Computed values

Crystal & Space group & Case & Theory & Remark & Result \\
\hline
Ba(NO$_3$)Cl & Pnma, orthorhombic & (100) facet, terminated by Ba over O & r2SCAN meta-GGA & - & occupied surface-state energy referenced to the valence band top 0.33 eV; isotropic surface stress f (tensile positive) 0.4 N/m \\
WO$_5$P & Pna2$_1$ & - & r²SCAN+U & - & energy above the hull (EAH) 6 meV/atom; density 4.99 g/cm³ \\
(100) Fe$_2$O$_5$Te surface & P2$_1$/c & outermost layer O, subsurface Te, from the bulk band edges & r²SCAN+U & - & electron affinity (EA) 3.8 eV \\
ordered In$_{0.125}$Ga$_{0.875}$N & Cm & N-site vacancy, 2a site (0.69, 0, 0.0), in equilibrium with the host's decomposition products & r²SCAN with HSE06 band edges & further charges may be stable & formation energy with the Fermi level at midgap 2.45 eV \\